PBE gives the (110) surface of RuIr [P4/mmm] (5.7 Å film) an average nearest-neighbour interatomic distance of 2.648 Å, a slab thickness between the outermost nuclei of 3.682 Å and a shortest nearest-neighbor distance of 2.642 Å.
PBE predicts that the (100) surface of CoNiSi [Pmn21] (7.4 Å film) has an average nearest-neighbour interatomic distance of 2.300 Å, a slab thickness between the outermost nuclei of 5.688 Å and a shortest nearest-neighbor distance of 2.247 Å.